NbWSe3Te [P3m1, No. 156] by PBE (remark: doubtful: the average over energy may be far from the value at the Fermi level itself, and can even change the other way) → DOS within ~0.4 eV of EF 0.457 states/eV per atom
ordered Mg0.5Zn0.5Se [P4/mmm, No. 123], As dopant on a Se site (next to 4 Mg and 2 Zn), 1 in every 16 substituted by PBEsol → DOS within ~0.4 eV of EF 0.229 states/eV per atom
PdPtTe2Se2 [P3m1], neutral Te vacancy (next to 3 Pd), 24-atom cell by PBEsol → DOS within ~0.4 eV of EF 0.418 states/eV per atom
ordered Hf0.5Ti0.5B2 [P6/mmm, No. 191] by SCAN → DOS within ~0.4 eV of EF 0.124 states/eV per atom
Al2Au [I4/mcm], neutral Al-on-Au antisite, 24-atom cell by r2SCAN → DOS within ~0.4 eV of EF 0.293 states/eV per atom
IrPtPd2Si4 [Pm] by r2SCAN+SOC → DOS within ~0.4 eV of EF 0.223 states/eV per atom
In3NAsSb [P3m1, No. 156], neutral interstitial N, calculated in a cell of 24 atoms by PBE → DOS within ~0.4 eV of EF 0.256 states/eV per atom
Sc5Si3 [P63/mcm, No. 193], neutral Si monovacancy, calculated in a cell of 32 atoms by PBE → DOS within ~0.4 eV of EF 0.767 states/eV per atom